First-principles data

Crystal & Case & Method & Remark & Result \\
\hline
reaction Ir(cod)(Cp)* → Ir(Cp)* + cod* on Ir(211) precovered with 7.7 CO per nm² & 1.82 nm² cell, cod: 1,5-cyclooctadiene & harmonic transition-state theory on r²SCAN+rVV10//rev-vdW-DF2 & the same calculation in rev-vdW-DF2 missed its lab check on clean surfaces' barriers; the barrier may be too high, as the path starts above the reactants' lowest state; no saddle was found on the path; may be too fast, as any rise to the separated fragments isn't counted & log10(k$_{f}$/s⁻¹) at 200 °C -50.1; log10(k$_{f}$/s⁻¹) at 300 °C -38.8; log10(k$_{f}$/s⁻¹) at 400 °C -31.0; base-10 logarithm of the reaction probability per incident gas molecule at 300 °C, if not blocked by the layer -39.5 \\
elementary step CH$_{3}$OH* → CH$_{3}$O* + H* on Cl-covered Rh(211) with 5.6 preadsorbed Cl atoms per nm² & 1.07 nm² surface supercell & harmonic transition-state theory on r²SCAN+rVV10//rev-vdW-DF2 & the same calculation in rev-vdW-DF2 missed its lab check on clean surfaces' barriers; the slab's lower magnetic state isn't used & log10(k$_{f}$/s⁻¹) at 200 °C 4.1; log10(k$_{f}$/s⁻¹) at 300 °C 5.6; log10(k$_{f}$/s⁻¹) at 400 °C 6.6; log10 k$_{b}$ (s⁻¹ per site, unit coverages) at 300 °C 7.9 \\
the reaction H2O* → OH* + H* on Mo(110) precovered with 2.3 acac per nm² & 1.75 nm² cell, acac: acetylacetonate & harmonic transition-state theory on RPBE//rev-vdW-DF2 & the layer has a lower arrangement that the search missed; the barrier may be too high, as the path starts above the reactants' lowest state & log10(k$_{f}$/s⁻¹) at 200 °C 5.3; log10(k$_{f}$/s⁻¹) at 300 °C 6.7; log10(k$_{f}$/s⁻¹) at 400 °C 7.7 \\